First-principles data

Calculations on a (110) slab of LaPtGe3 (No. 10) (12.0 Å thick film) with HSE yield a calculated band gap Eg of 0.00 eV. Calculations on V substituting for Cr in NbCrPt6 (P4/mmm) (1 in 4) with r²SCAN yield a lattice parameter along the a axis of 3.948 Å, a unit-cell parameter c of 7.862 Å, an average distance from the impurity site to the 12 nearest atoms of 2.785 Å and a change in average atomic volume of 0.010 %. With HSE, we obtain for a (11-20) slab of In4AlN2As3 (No. 160) (5.9 Å thick film) an ionization potential (IP) of 5.42 eV. Calculations on face-centered cubic Pd with HSE yield a D(E) averaged from about 0.4 eV below to about 0.4 eV above EF of 1.378 states/eV per atom. With SevenNet-0 (machine-learned potential), we obtain for a (010) slab of MgRh2Zn3 (No. 11) (6.0 Å thick film) a surface energy of 1.35 J m-2. With GGA-PBEsol, we obtain for MgAs2 (No. 33) an E_form of -0.24 eV/atom. With HSE, we obtain for a (010)-oriented film of Cs4RuO4 (thickness ≈ 13 Å, indices referred to the ordered cell, S substituted for the outermost O) (remark: doubtful: the cells may differ in a second way, such as a distortion that only some of them made, so their differences needn't come from the stated change) a net magnetization of 0.11 μ_B/atom. With r²SCAN, we obtain for a sulfur dopant on a phosphorus site in Be2GeSiP4 (No. 82) (substitution level 1/16) a lattice parameter along the a axis of 5.160 Å, a unit-cell parameter c of 10.26 Å, an average distance from the impurity site to the 4 nearest atoms of 2.285 Å and a change in average atomic volume of -0.016 %. Calculations on an antimony dopant on a copper site (site 1 of 2) in kesterite-type Cu2ZnSnSe4 (substitution level 1/8) with GGA-PBEsol yield a calculated energy gap between occupied and unoccupied states of 0.000 eV. Calculations on a platinum dopant on a gold site in AuCu4Sn3 (No. 25) (substitution level 1/4) with SOGGA yield a D(E) averaged from about 0.4 eV below to about 0.4 eV above EF of 0.420 states/eV per atom. With r2SCAN+SOC, we obtain for a phosphorus dopant on a silicon site (site 1 of 10) in GeSi13C2 (No. 8) (substitution level 1/26) a D(E) averaged from about 0.4 eV below to about 0.4 eV above EF of 0.114 states/eV per atom. Calculations on Ba substituting for Rb in Rb2MnBr4 (I4/mmm) (1 in 8) with AM05 (remark: doubtful) yield a total magnetic moment per cell of 0.026 μB and a highest spin magnetic moment among all atomic sites of 4.136 μB.